Calculations on Sb substituting for Ge (next to 4 Ge) in Ge3C (space group P-3m1) (1 in 24) with PBE yield a unit-cell edge length a of 3.690 Å, a c lattice constant of 12.35 Å, an average nearest-neighbor distance at the 4-coordinate dopant site of 2.567 Å and an atomic volume change ΔΩ/Ω0 of 2.398 %.